DFT results

gaseous AlCl2(OH2), name: aquadichloroaluminium
functional: ωB97M-V without VV10//ωB97X-D3(BJ)
dipole moment: 4.00 D

tetragonal Ca5Ge3 (I4/mcm), structure optimized with r2SCAN
functional: PBEsol + Boltzmann transport with a constant relaxation time
remark: the same calculation in r2SCAN missed its lab check on Hall coefficients for a constant mean free path; the structure isn't fully relaxed; a component's sign depends on the scattering that is assumed
ordinary weak-field Hall coefficient at 295 K (negative if electron-like) (field along a): -58.3 ×10⁻¹⁰ m³/C
ordinary weak-field Hall coefficient at 295 K (negative if electron-like) (field along c): -126 ×10⁻¹⁰ m³/C
ordinary weak-field Hall coefficient at 295 K (negative if electron-like) (averaged over directions): -80.8 ×10⁻¹⁰ m³/C

subsurface interstitial H under the Ni/Si-terminated NiSi(111) surface, axes b < a < c, 1.3 H atoms/nm², most stable site up to 2.15 Å deep
functional: rev-vdW-DF2
largest displacement of a host atom: 0.28 Å
strain energy of the host lattice: 0.20 eV

a-In–Ga–Zn–O with cation ratio In:Ga:Zn = 5:1:6, O atom (bonded to 2 In and 2 Zn; 2.52 Å from the defect) at an O vacancy (charge 0; the missing O was bonded to 2 In and 2 Zn; nearest metals In at 1.6 Å, Zn at 1.8 Å, Zn at 2.1 Å, In at 2.3 Å and Ga at 3.7 Å)
functional: DFT-r2SCAN
remark: such values missed their lab check; a learned potential made the glass
quadrupole coupling C_Q of ¹⁷O: -2.49 MHz
field-gradient asymmetry η: 0.64

amorphous gallium-zinc oxide (1:5 Ga:Zn), O atom (bonded to 4 Zn; 3.02 Å from the defect) at interstitial H (charge -1; as H on metal; nearest metals Zn at 1.7 Å, Zn at 1.8 Å, Zn at 2.6 Å, Zn at 3.3 Å and Zn at 3.3 Å)
functional: LAK on r²SCAN geometries
remark: such values missed their lab check; a learned potential made the glass; usually not the lowest form at this charge
quadrupole coupling C_Q of ¹⁷O: 1.92 MHz

bcc Mo(110) / MnP-type NiSi(010) junction, from bottom to top, interface supercell of 12:3 surface cells, strain no more than 1%, close-packed rows 22° off those of the crystal before
functional: DFT-PBEsol
remark: the same calculation in r2SCAN missed its lab check; an idealized interface
work of adhesion (between the lower Mo and the upper NiSi): 4.19 J/m²

germanium, germanium vacancy, lowest formation energy configuration for each q
functional: DFT-HSE06
remark: the spin is unsure
relaxation volume (charge -2, Fermi level at the valence band top): -18.3 Å³
relaxation volume (charge -2, Fermi level at the conduction band bottom): -34.5 Å³
slope of the formation energy with tensile biaxial strain in the (001) plane (charge -2, Fermi level at the valence band top, minimum over orientations): 66 meV/%
slope of the formation energy with tensile biaxial strain in the (001) plane (charge -2, Fermi level at the valence band top, maximum over orientations): 190 meV/%
slope of the formation energy with tensile strain under uniaxial stress along [110] (charge -2, Fermi level at the valence band top, minimum over orientations): 32 meV/%
slope of the formation energy with tensile strain under uniaxial stress along [110] (charge -2, Fermi level at the valence band top, maximum over orientations): 93 meV/%

an isolated pair of neutral He and Os atoms, lowest electronic state found, positive if the Os end is positive
functional: scalar-relativistic r²SCAN
dipole moment (2.4 Å apart): -0.75 D
dipole moment (2.6 Å apart): -0.53 D
dipole moment (2.8 Å apart): -0.37 D
dipole moment (3 Å apart): -0.25 D

sinoite (disilicon dinitride oxide), substitutional fluorine impurity at the oxygen site next to hydrogen in an interstitial position, charge -1, spin 1/2, about Cs symmetry, nucleus: N with 3 Si at 1.71 to 1.81 Å, 1.81 Å from the atom with the most spin, mean of 2 alike
functional: DFT-HSE06
remark: this charge is never the stable one
net p spin on the atom (in its PAW sphere): 0.011 electrons

non-crystalline SiCN hydrogenated to 39 at.% H (cell formula Si36N22C28H54), reaction Si-H + HCl → Si-Cl + H2 of one molecule with one Si-H bond, attack at Si with 1 H, 2 N and 1 C nearest neighbors, breaking a typical 1.49 Å bond to H, itself attached to 1 Si
functional: rev-vdW-DF2 on r²SCAN+rVV10 geometries
remark: not checked against measurements; the glass is a bond-switching model
energy of the molecule beside the bond before it reacts (relative to the free gas and the empty glass): -0.26 eV

Si0.5Ge0.5(100)-(2×1), with one H on each dimer atom, after adsorbing 4.9 HF per nm², 1.23 nm² cell
functional: HSE06//r²SCAN+rVV10
remark: a rebuilt layer, which a real surface needn't reach; one random arrangement of the alloy; r2SCAN+rVV10 missed its lab check on level shifts
highest occupied level of the slab (relative to vacuum): -5.80 eV
lowest unoccupied level of the slab (relative to vacuum): -3.73 eV

H3PO4-assisted hydrolysis of the Si–H bond of the silicon cluster model SiH(SiH3)2-H in aqueous solution, 3 additional explicit water molecules, 1 M etchant, direct pathway without adduct formation
functional: LC-ωPBE-D3(BJ)/SMD//B3LYP-D4
remark: this method missed its lab check
Gibbs energy of the reactant complex relative to the separated reactants (25 °C): 23.5 kJ/mol
Gibbs energy of the transition state relative to the separated reactants (Si-O forms, Si-H breaks and 4 H transfers, 25 °C): 129.2 kJ/mol
Gibbs energy of the product complex relative to the separated reactants (25 °C): -14.2 kJ/mol

F-43m GaAs with [Ge_Ga] = 1.4×10²¹ cm⁻³ (6.25% of Ga sites), regular array of uncharged dopant atoms, r2SCAN-optimized cell of the undoped host, site point group -43m
functional: DFT-r2SCAN
remark: not checked against measurements
mean nearest-neighbor distance of Ge: 2.498 Å
displacement of Ge from the lattice site: 0.00 Å
mean nearest-neighbor distance of the replaced atom in the undoped host: 2.454 Å

SiO2 on the polar faces of GaN, O vacancy (charge +2; 1.2 Å into the amorphous SiO2 from the interface at the Ga face (0001) of GaN; nearest its centre are Ga at 2.3 Å, O at 2.4 Å and Si at 2.9 Å) in a stack
functional: PBEsol on HSE06 geometries
remark: atoms' shifts narrowly missed their lab check; one small model of the interface; atoms move off their sites
initial-state O 1s binding-energy shift caused by the defect (one atom 3.6 Å from the defect's centre): 0.80 eV
initial-state Si 2p binding-energy shift caused by the defect (one atom 3.6 Å from the defect's centre): 0.63 eV
initial-state O 1s binding-energy shift caused by the defect (one atom 3.7 Å from the defect's centre): 0.64 eV
initial-state Ga 2p binding-energy shift caused by the defect (one atom 3.9 Å from the defect's centre): 0.65 eV

coincidence interface of Cu(111) with Ta-terminated trigonal Ta2N(0001), lattices matched 13:9 by surface cells, in-plane rotation 13.9°, Ta2N lattice strained to fit by -1.2% and -1.2%
functional: DFT-PBEsol
remark: the same calculation in r2SCAN missed its lab check; an idealized interface
work of adhesion: 4.19 J/m²

amorphous InGaZnO4 quenched at 270 K/ps, O atom (bonded to 3 In; to 3 In and 1 Zn without the defect; 3.34 Å from the defect) at interstitial H (charge +1; as a hydroxyl; nearest metals Ga at 2.5 Å, In at 2.7 Å, Zn at 3.0 Å, In at 3.2 Å and Ga at 3.6 Å)
functional: DFT-r2SCAN
remark: not checked against measurements; a learned potential made the glass; without the cell's charged background, about 0.2 eV higher per unit of positive charge; with the core hole its sign may differ
initial-state O 1s binding-energy shift (relative to its element's mean in the defect-free film): -0.01 eV
initial-state O 1s binding-energy shift (relative to the same atom without the defect): -0.31 eV

B* on Co/Si-terminated CoSi(100)
functional: RPBE//rev-vdW-DF2
remark: the same calculation in rev-vdW-DF2 missed its lab check
formation energy (against BH3(g) and H2(g)): 0.36 eV

Cl atom elimination from SnCl2I2 upon gas-phase electron capture to leave the SnClI2⁻ anion
functional: CCSD(T)//ωB97X-D3(BJ)
remark: not checked against measurements
thermochemical threshold energy at 0 K: -0.51 eV

isolated I⁰–Xe⁰ atom pair, lowest potential curve found, separated-atom asymptote set to zero
functional: scalar-relativistic LDA
remark: not checked against measurements
interaction energy (0.8 Å apart): 804.5 eV
interaction energy (0.9 Å apart): 519.5 eV
interaction energy (1 Å apart): 340.6 eV
interaction energy (1.1 Å apart): 230.2 eV
interaction energy (1.2 Å apart): 159.6 eV
interaction energy (1.3 Å apart): 112.7 eV

one Bi atom on a substrate-free 1H-MoS2 single layer with an isolated S vacancy in the upper atomic plane of S
functional: RPBE on r²SCAN+rVV10 geometries
remark: the same calculation in r2SCAN+rVV10 missed its lab check
binding energy (at its deepest site, against the free atom, positive if bound): 2.06 eV
energy relative to the free atom (at the transition state for passing through): 6.19 eV
energy relative to an adatom on the pristine sheet (at its deepest site): -2.12 eV
energy relative to an adatom on the pristine sheet (at the transition state for passing through): 6.14 eV

decomposition of adsorbed Al(C2H5)3Cl to adsorbed Al(C2H5)2Cl and adsorbed C2H5 on Al/Co-terminated CoAl(110)
functional: r²SCAN+rVV10//rev-vdW-DF2
remark: this method puts whole depositions too far uphill; the slab's lower magnetic state isn't used
reaction energy (each species adsorbed separately): -0.58 eV

the gas-phase ion-pair formation e⁻ + BMeBr2 → BMeBr⁺ + Br⁻ + e⁻
functional: B2GP-PLYP-D3(BJ)//ωB97X-D3(BJ)
remark: not checked against measurements
thermochemical threshold energy at 0 K: 7.68 eV

a-In–Ga–Zn–O with cation ratio In:Ga:Zn = 4:2:3, In atom (bonded to 6 O; 3.96 Å from the defect) at an O vacancy holding one H (charge -1; as H on metal; the missing O was bonded to 3 In and 1 Zn; nearest metals In at 1.9 Å, In at 2.2 Å, In at 2.2 Å, In at 2.4 Å and Zn at 2.9 Å)
functional: HSE06 on r²SCAN geometries
remark: such values missed their lab check, which had only other elements; a learned potential made the glass; it may ionize in a larger cell; metals trap two of the electrons, and in HSE06 such forms are almost never as stable as charge +1
quadrupole coupling C_Q of ¹¹⁵In: 232 MHz

the gas-phase dissociative electron attachment e⁻ + BBr3(CO) → BBr2(CO)⁻ + Br
functional: B2GP-PLYP-D3(BJ)//ωB97X-D3(BJ)
remark: not checked against measurements
thermochemical threshold energy at 0 K: 1.00 eV

an isolated pair of neutral Rb and Ta atoms, lowest electronic state found, the interaction energy over the bare nuclei's repulsion
functional: scalar-relativistic r²SCAN
remark: not checked against measurements; lacks spin-orbit coupling, which matters here
screening function (1.1 Å apart): 0.00411
screening function (1.2 Å apart): 0.00296
screening function (1.3 Å apart): 0.00215
screening function (1.4 Å apart): 0.00155
screening function (1.5 Å apart): 0.00111
screening function (1.6 Å apart): 0.000796

Ir (Fm-3m), H migration by the interstitial mechanism, no tunneling
functional: r²SCAN + harmonic transition-state theory
remark: this method missed its lab check on activation energies
log10 of the diffusivity in m²/s (100 °C): -12.5
log10 of the diffusivity in m²/s (400 °C): -9.9
log10 of the diffusivity in m²/s (800 °C): -8.8
activation energy of diffusion (Arrhenius slope at 400 °C): 0.41 eV
log10 of the diffusion prefactor D0 in m²/s (400 °C): -6.8

OH-terminated wz-CoO(0001), 5.7 bridge-bonded OH per nm², a model for cobalt's native oxide, reaction MoO2Cl2 → MoO2Cl* + Cl*, 1.40 nm² supercell
functional: r²SCAN+rVV10
remark: this method missed its lab check on barriers; includes a rearrangement of the surface; other bonds change too
activation barrier (from the adsorbed state): 0.61 eV

Sr-doped m-Hf0.5Zr0.5O2 (P21/c), 3.12 cat% Sr, with 1.56% compensating O vacancies, +3% biaxial strain relative to the polar phase's (001) plane, lowest-energy orientation for this phase, one Zr16Hf15SrO63 SQS cell
functional: r²SCAN+rVV10
mean Bader charge of Sr: 1.59 e
mean Bader charge of Hf: 2.72 e
mean Bader charge of Zr: 2.68 e
mean Bader charge of O: -1.35 e

amorphous SiOCN with 11 at.% H (Si40O40N18C10H14 model), reaction Si-C + H2 → Si-H + H-C of one molecule with one Si-C bond, at one 1.93 Å bond picked as typical, with the attacked Si bonded to 1 O, 1 N and 2 C, and the leaving C to 4 Si at angles of 102°, 107° and 113° to the bond
functional: PBE0-D3(BJ) on r²SCAN+rVV10 geometries
remark: the same calculation in r2SCAN+rVV10 missed its lab check on reaction energies; the glass is a bond-switching model
reaction energy (from the free gas and the empty glass, negative if favourable): 1.07 eV

Ba-doped m-ZrO2 (P21/c), 3.12 cat% Ba, with 1.56% compensating O vacancies, -3% biaxial strain relative to the polar phase's (001) plane, lowest-energy orientation for this phase, one Zr31BaO63 SQS cell
functional: DFT-PBEsol
remark: not checked against measurements
energy relative to the polar Pca21 film: -26.5 meV per formula unit

Ta(CH3)3Cl2(ads) → Ta(CH3)2Cl2(ads) + CH3(ads) on TaSi2(10-12) with Si termination
functional: rev-vdW-DF2
remark: this method puts whole depositions too far uphill; the surface itself rearranges
reaction energy (each species adsorbed separately): -0.87 eV

WSi2(110)/w-GaN(0001)/WSi2(110) heterostructure under short-circuit boundary conditions, 8 cation planes thick, tetragonal WSi2 strained to fit the film, abrupt single-domain model
functional: RPBE on r²SCAN+rVV10 geometries
remark: not checked against measurements; the electrode is strained by up to 6.1%; an electrode reconstructed
out-of-plane electric field in the film (negative if it opposes the polarization): 4.7 MV/cm